DFT results

| Compound | Space group | Case | Functional | Remark | Result |
|---|---|---|---|---|---|
| Al2SbAs | #123 | -1.2% uniaxial strain along [110] | PET-OMat-S (machine-learned potential) | - | lowest zone-center optical phonon frequency (negative if imaginary) -78.69 cm-1 |
| LaYGeMoO8 | #82 | - | PBEsol | doubtful: the cell is unstable against strain in DFT | second-order elastic constant C11 219.2 GPa; second-order elastic constant C12 136.7 GPa; second-order elastic constant C13 89.89 GPa; second-order elastic constant C33 196.7 GPa; second-order elastic constant C44 26.04 GPa |
| Nb6VPt | #200 | - | PBEsol | - | volume 16.8 Å3/atom |
| Cu2GaIn3 | #115 | - | WC | - | E_f -0.04 eV per atom |
| GeSi5C2 | #38 | on the lattice of SnSi5C2 | PBEsol | without LO-TO splitting | top zone-centre optical mode 739 cm-1 |
| InPbO3 | P-31m | - | PBEsol | - | second-order elastic constant C44 8.12 GPa; VRH Poisson's ratio 0.357; longitudinal sound velocity vl (polycrystalline) 3.611 km/s; S-wave velocity of the polycrystalline material 1.703 km/s; elastic-constant Debye temperature TD 215.9 K |
| In2Al3P4Sb | R3m | - | DD-r2SCANH+SOC | - | calculated Eg (direct) 1.325 eV |
| scandium oxysulphide (Sc2O2S) | #164 | - | r2SCAN | - | average electron effective mass 0.80 m0 |